Calculated properties

Q: What does DFT-PBEsol give for Y2HfN3 (space group P-3m1)?
A: The volume per atom is 13.1 Å³ per atom.

Task: estimate the r2SCAN+D4 result for In4GaAl3Sb8 (space group I-4m2) (remark: doubtful: it includes the strain energy of another functional's geometry).
Answer: heat of formation -0.21 eV atom⁻¹

Task: estimate the TASK result for chalcostibite copper antimony disulfide (-2.4% biaxial strain in the (001) plane, other dimensions held).
Answer: calculated minimum vertical band gap 1.608 eV
In experiments on unstrained CuSbS2 (Pnma), the smallest direct gap is 1.6 eV (300 K, optical absorption).

Q: What does PET-OMat-S (machine-learned potential) give for TaTiSi (space group I4/mmm)?
A: The softest optical mode frequency at q = 0 (negative if unstable) is 98.25 1/cm.

Task: estimate the hybrid DFT (HSE06) result for Hf3TaO (space group Pm-3m) (+4.5% uniaxial strain along [110], other dimensions held).
Answer: calculated E_g 0.00 eV

Task: estimate the revTPSS result for Na2N3Br (space group P4/mbm) (remark: doubtful).
Answer: hole effective mass (harmonic mean over directions) 1.333 mₑ

Q: What does vdW-DF-cx give for Ag2CdI4 (silver cadmium iodide) (space group I-42m) (+2.4% biaxial strain in the (100) plane, other dimensions held)?
A: The total energy per atom referenced to zero strain is 5.580 meV/atom and the average of the two in-plane principal stresses (tension taken as positive) is 0.974 GPa.

Q: What does PBEsol+D3 give for SiC3N4 (space group Pm) (remark: doubtful: it includes the strain energy of another functional's geometry)?
A: The E_mix (ref. CN and SiN, both Pnnm) is 229.0 meV/atom.

Task: estimate the DFT-PBEsol result for B3AlN2As2 (space group Cm) (remark: without LO-TO splitting).
Answer: highest Γ-point phonon frequency 884 1/cm

Task: estimate the DFT (r2SCAN) result for rutile SnO2 (space group P42/mnm).
Answer: softest optical mode frequency at q = 0 (negative if unstable) 119.2 1/cm

Task: estimate the PET-OMat-S (machine-learned potential) result for TiAgZn2 (space group Fm-3m).
Answer: heat of formation -0.09 eV atom⁻¹

Task: estimate the AM05 result for V2Rh3 (space group Immm) (at 16 GPa).
Answer: volume per atom 12.6 Å³ per atom